formula, system, functional, remark, result
gas-phase ion-pair formation e⁻ + CH2NMe2 → MeN=CH2⁺ + CH3⁻ + e⁻, parent molecule: dimethylaminomethyl radical, PBE0-D3(BJ)//ωB97X-D3(BJ), not checked against measurements, thermochemical threshold energy at 0 K 9.90 eV
amorphous oxide with a metal composition of In:Ga:Zn = 4:2:3, "In atom (with a share of the trapped electrons; neighbours O at 2.13, 2.17 and 2.25 Å; nearest metal In at 2.95 Å; 1.88 Å from the defect) at an O vacancy holding one H (charge -1; as H on metal; the missing O was bonded to 3 In and 1 Zn; nearest metals In at 1.9 Å, In at 2.2 Å, In at 2.2 Å, In at 2.4 Å and Zn at 2.9 Å)", r2SCAN meta-GGA, "not checked against measurements; a learned potential made the glass; it may ionize in a larger cell; metals trap two of the electrons, and in HSE06 such forms are almost never as stable as charge +1; without the cell's charged background, about 0.2 eV higher per unit of positive charge; with the core hole its sign may differ", initial-state In 1s binding-energy shift (relative to its element's mean in the defect-free film) 0.18 eV; initial-state In 1s binding-energy shift (relative to the same atom without the defect) -0.01 eV